DFT results

mixed H/Br-terminated Si(100)-(2×1), made from the one-H-per-dimer-atom surface by replacing 3.4 H per nm² with Br, removal of one surface atom as SiBr2(g), cell area 1.18 nm²
functional: r²SCAN+rVV10
remark: not checked against measurements; an upper bound
energy required for removal at the least strongly held site found, any ligands being taken from the surface: 6.11 eV

copper (110) surface, bare before adsorption, with 16.7 × 10¹⁴ H atoms/cm² adsorbed, removal of one surface atom as Cu(g), cell area 0.72 nm²
functional: RPBE//r²SCAN+rVV10
remark: not checked against measurements; a rebuilt layer, which a real surface needn't reach; an upper bound
energy required for removal at the least strongly held site found, any ligands being taken from the surface: 3.17 eV